Calculated properties

DD-PBE0 on HSE06 geometries gives an Au substitutional next to a Se substitutional (Au_{Si}–Se_{Si}) in elemental silicon-I (spin-1/2 center with charge +2, near-Cs symmetry) a total spin-up minus spin-down population of the Au atoms of 0.16 electrons, a total spin-up minus spin-down population of the Se atoms of 0.01 electrons and a total spin-up minus spin-down population of the Si atoms of 0.83 electrons. r²SCAN molecular dynamics predicts that the recoil ejection of GaF from the surface of rearranged form of bare β-Ga2O3(010), then modified (O replaced by 2 F: 0.7 per nm²) (16.23 eV recoil along the outward surface normal applied to GaF as a unit, bridging ligands included, 3 Ga-O and 1 F-Ga surface bonds, Ga 0.53 Å beneath the topmost atom, 1.37 nm² supercell, T = 0 K, single MD trajectory) has an E_kin,⊥(GaF) at t = 87.95 fs of 3.76 eV, an E_kin,⊥(GaF) at t = 106.66 fs of 3.49 eV and an E_kin,⊥(GaF) at t = 123.94 fs of 3.37 eV. B3LYP-D4/C-PCM with 12 explicit outer waters gives aqueous [Au(C5H7O2)(OH)]⁻ (linear, singlet, ligand bound by 1 C; ligand, in any protonation state: acetylacetonate) an average distance from gold to the carbon donor atoms of the ligand of 2.118 angstrom, an average gold–hydroxide bond distance of 2.067 angstrom, a no. of H-bonds donated to outer H₂O of 0.00 and a hydrogen-bond number N_HB (donor: outer waters, acceptor: solute) of 7. B3LYP-D4/C-PCM gives the first transition state in the aqueous cleavage of the Si-N bond of Si(NH2)(OH)2-N(SiH3)2 (a cluster model of silicon nitride) by HO2⁻ (keeping its O-O bond) (3 further explicit waters, etchant at 1 mol/L, associative path; at this point: Si-O forms) a silicon–nitrogen separation along the bond to the leaving group of 1.768 angstrom, an imaginary frequency (absolute value) of 146 cm⁻¹, a Si···O distance for the bond being formed of 2.442 angstrom and an angle between the incoming and leaving groups at the reaction center of 178 deg.